* amorphous InGaZnO4 of low density (5.53 g/cm³), In atom (bonded to 6 O; 3.75 Å from the defect) at interstitial H (charge -1; as H on metal; nearest metals Zn at 1.7 Å, In at 1.9 Å, Zn at 3.0 Å, Ga at 3.3 Å and Ga at 3.5 Å): HSE06 on r2SCAN geometries (remark: such values missed their lab check, which had only other elements; a learned potential made the glass; usually not the lowest form at this charge) C_Q(¹¹⁵In) 193 MHz